Computed values

Formula	Space group	System	Theory	Remark	Result
Hf2InC MAX phase	-	-	DFT (r2SCAN)	-	D(E) averaged from about 0.2 eV below to about 0.2 eV above EF 0.230 states/eV per atom
Bi2TiAlO6	P4/mmm	-	DFT (r2SCAN)	-	D(E) averaged from about 0.2 eV below to about 0.2 eV above EF 0.296 states/eV per atom
Ta2TiSi6	C222	-	optB86b-vdW	-	D(E) averaged from about 0.2 eV below to about 0.2 eV above EF 0.245 states/eV per atom
PtSi	Pmmn	at a pressure of 8 GPa	PW91	-	D(E) averaged from about 0.2 eV below to about 0.2 eV above EF 0.125 states/eV per atom
V2SeS	P-6m2	-	SCAN	not the ground state	D(E) averaged from about 0.2 eV below to about 0.2 eV above EF 0.465 states/eV per atom; average Fermi velocity 3.176 10⁵ m/s; spin polarisation of the electronic states near the Fermi level 13.15 %; maximum site-projected spin moment 2.196 μB
LiPt7	Fm-3m	+1.6% uniaxial deformation along [110]	MS2	-	D(E) averaged from about 0.2 eV below to about 0.2 eV above EF 1.067 states/eV per atom
BaAl4	I4/mmm	-1.5% uniaxial deformation along [001]	LAK	-	D(E) averaged from about 0.2 eV below to about 0.2 eV above EF 0.253 states/eV per atom
MnFePd3Ni3	Amm2	-	DFT (PBEsol)	-	D(E) averaged from about 0.2 eV below to about 0.2 eV above EF 0.671 states/eV per atom; spin polarisation of the electronic states near the Fermi level -44.63 %; maximum site-projected spin moment 3.512 μB
ordered NiGe0.25Si0.75	Pm	keeping the Pt4GeSi3 lattice	DFT (r2SCAN)	-	D(E) averaged from about 0.2 eV below to about 0.2 eV above EF 0.336 states/eV per atom
Ti2Pd3AlI2	I-4m2	-	PBE+D3(BJ)	-	D(E) averaged from about 0.2 eV below to about 0.2 eV above EF 0.874 states/eV per atom
Al2Cu	I4/mmm	+1% uniaxial deformation along [100]	DFT (PBE)	-	D(E) averaged from about 0.2 eV below to about 0.2 eV above EF 0.367 states/eV per atom; longitudinal stress in uniaxial tension (+) or compression (−) 1.264 GPa
CoNiTe2	P-3m1	-	DFT (r2SCAN)	-	D(E) averaged from about 0.2 eV below to about 0.2 eV above EF 0.678 states/eV per atom; average Fermi velocity 3.578 10⁵ m/s